Simulation summary

compound  system  functional  remark  vibrationless sublimation energy Δ_subE at 0 K [kJ/mol]  ΔH_subl at T = 298 K [kJ/mol]  E(unrelaxed isolated molecule) − E(crystal per molecule) [kJ/mol]  energy of the gas-phase optimised molecule relative to the isolated molecule in its crystal conformation [kJ/mol]
sublimation Ga2(mmp)2(Me)4(s) → Ga2(mmp)2(Me)4(g)  molecular crystal, space group P21/c, 2 formula units per primitive cell, hypothetical packing copied from the In analogue  rev-vdW-DF2  this method missed its lab check on differences between like compounds; this functional's sublimation energies depend on the pseudopotentials  118.0  113.1  122.4  -4.4